Relaxed structures from a DFT study of the etch step (*N)2(*NH)Si(OH) + H2O(g) + H2O(g) → (*N)2Si(OH)2···*NH2 + H2O(g) (H2O adding across the Si-N back bond (to *NH), with a second H2O as the proton's relay) on β-Si3N4(0001) with 6.0 OH and 6.0 NH per nm²

They can include metastable forms, forms that only their symmetry keeps from distorting, and reference structures, such as a clean host or a free molecule. Many lattices were held, and may come from another functional. Learned potentials proposed many of the starting structures, and made any amorphous part.

A slab (38 H, 60 N, 10 O and 45 Si atoms), relaxed in r2SCAN+rVV10 with the first 60 atoms held:
153
Lattice="13.1581 0 0 -6.5791 11.3953 0 0 0 25" pbc="T T F"
H 10.907 0.976 6
H 6.859 1.361 6
H 1.971 1.461 6
H 4.328 4.775 6
H 0.28 5.159 6
H 8.55 5.26 6
H -2.251 8.573 6
H 6.859 8.958 6
H 1.971 9.058 6
H 4.546 1.866 6.36
H -0.657 2.727 6.36
H 9.269 3.005 6.359
H -2.033 5.664 6.36
H 5.922 6.525 6.36
H 2.689 6.803 6.359
H 4.546 9.463 6.36
H -0.657 10.323 6.36
H -3.89 10.602 6.359
N 8.772 0 7.197
Si 10.487 0.212 7.197
Si 7.731 1.379 7.197
Si 1.52 2.207 7.197
N -0.203 2.392 7.197
N 4.609 2.426 7.197
N 8.752 2.779 7.197
N 2.193 3.798 7.197
Si 3.908 4.011 7.197
Si 1.152 5.177 7.197
Si 8.099 6.006 7.197
N -1.97 6.225 7.197
N 6.376 6.191 7.197
N 2.173 6.577 7.197
N -4.386 7.597 7.197
Si -2.672 7.809 7.197
Si 7.731 8.975 7.197
Si 1.52 9.804 7.197
N -0.203 9.989 7.197
N 4.609 10.023 7.197
N -4.406 10.375 7.197
N 4.386 0 8.649
N 10.985 1.02 8.649
N 1.97 1.372 8.649
N 6.783 1.406 8.649
Si 5.059 1.591 8.649
Si -1.152 2.42 8.649
Si 9.251 3.586 8.649
N -2.193 3.799 8.649
N 4.406 4.818 8.649
N 0.203 5.205 8.649
N 8.549 5.171 8.649
Si -1.52 5.389 8.649
Si 5.427 6.218 8.649
Si 2.672 7.384 8.649
N 4.386 7.597 8.649
N -2.173 8.617 8.649
N 1.97 8.969 8.649
N 6.782 9.003 8.649
Si 5.059 9.188 8.649
Si -1.152 10.017 8.649
Si -3.908 11.183 8.649
Si 10.488 0.185 10.086
Si 7.743 1.378 10.088
N -0.215 2.394 10.091
N 4.622 2.419 10.09
N 8.772 2.777 10.091
N 2.195 3.788 10.119
Si 3.91 3.999 10.092
Si 1.165 5.171 10.092
Si 8.084 6.015 10.093
N -1.961 6.209 10.099
N 6.362 6.2 10.093
N 2.175 6.587 10.098
N -4.381 7.6 10.117
Si -2.663 7.8 10.102
Si 7.745 8.997 10.097
Si 1.491 9.797 10.098
N -0.228 9.995 10.103
N 4.617 10.004 10.1
N -4.404 10.407 10.109
N 2.196 11.383 10.12
Si 1.526 2.185 10.166
N 6.809 1.402 11.532
Si -1.199 2.406 11.487
Si 9.232 3.6 11.547
N 4.4 4.825 11.522
N 0.221 5.183 11.55
N 8.514 5.162 11.538
Si 5.414 6.21 11.55
N 6.788 8.973 11.534
N 10.992 0.983 11.555
Si 5.087 1.6 11.55
N 10.957 3.797 11.642
Si -1.499 5.388 11.556
Si 2.657 7.395 11.559
N -2.158 8.585 11.554
N 1.925 8.962 11.552
Si 5.083 9.168 11.553
Si -1.193 10.018 11.564
Si -3.944 11.231 11.6
N 4.375 0.022 11.65
N 1.915 1.401 11.663
N 4.375 7.596 11.659
N 4.699 2.517 12.945
N 8.764 2.709 12.945
N -4.432 10.259 12.911
Si 10.435 0.181 12.982
Si 7.72 1.347 13
N -0.22 2.399 12.96
Si 3.922 4.036 12.989
Si 1.186 5.132 12.999
Si 8.106 5.988 13.011
N -2.009 6.231 12.967
N 6.407 6.204 12.958
N 2.17 6.533 12.974
Si -2.695 7.821 13.025
Si 7.729 8.911 13
Si 1.5 9.793 13.014
N -0.193 10.019 12.973
N 4.557 10.021 12.964
N 2.23 3.793 13.137
N 8.772 7.553 13.145
N 2.173 11.371 13.146
Si 1.632 2.175 13.376
H -0.455 3.256 13.479
H -0.642 1.704 13.596
H 4.178 1.876 13.57
H 9.522 2.659 13.623
H -2.501 5.611 13.613
H 2.958 6.419 13.617
H 6.109 6.919 13.624
H 4.075 9.383 13.599
H -0.5 10.732 13.639
H -3.939 10.514 13.758
O 2.788 1.132 14.067
H 6.023 1.965 14.195
H 8.394 4.196 14.235
H 5.267 5.216 14.247
H -0.58 5.683 14.183
H 1.871 8.018 14.241
H 6.036 9.526 14.233
O 10.979 1.09 14.258
O 6.76 1.335 14.318
O 4.342 4.926 14.3
O 0.158 5.049 14.282
O 8.618 5.138 14.311
O -2.217 8.634 14.349
O 6.739 8.861 14.305
H -1.315 8.981 14.253
O 2.04 8.974 14.322
H 2.627 1.197 15.019
O 1.025 2.263 15.018
H 10.811 0.748 15.141
H 0.632 3.109 15.26
